HfZr2B2 in C2/m; GGA-PBEsol (remark: doubtful: it relaxed to a cell whose proportions differ from the given one's by over 8%); density of states within about 0.4 eV of the Fermi level: 0.642 states/eV per atom; highest zone-centre vibration of the computed cell: 567.4 cm⁻¹